Computed values

When a Be$_{\mathrm{Si}}$-Ga$_{\mathrm{Si}}$ pair in 4H-SiC (4H polytype, charge 0, spin 1/2, on the hexagonal site of Si and the hexagonal site of Si, about C1 symmetry, nucleus: C with 3 Si at 1.85 to 1.87 Å and 1 Be at 1.89 Å, with the most spin) is calculated with PBEsol on HSE06 geometries (remark: not fully relaxed; probably depends on the cell's size), the ¹³C isotropic hyperfine parameter a$_{iso}$ is 8.23 MHz, the anisotropic ¹³C HFC A$_{aniso}$ (A∥ = A$_{iso}$ + 2A_aniso) is 9.81 MHz and the integrated spin magnetization in the atom's Voronoi volume is 0.098 electrons.

When a Mg$_{\mathrm{C}}$-H$_{\mathrm{i}}$ pair in cubic diamond (C) (charge +1, spin 1, about C3v symmetry, nucleus: C with 1 H at 1.01 Å and 3 C at 1.51 Å, 2.94 Å from the atom with the most spin) is calculated with PBEsol on HSE06 geometries, the ¹³C isotropic hyperfine parameter a$_{iso}$ is -4.18 MHz, the anisotropic ¹³C HFC A$_{aniso}$ (A∥ = A$_{iso}$ + 2A_aniso) is -0.28 MHz and the integrated spin magnetization in the atom's Voronoi volume is 0.002 electrons.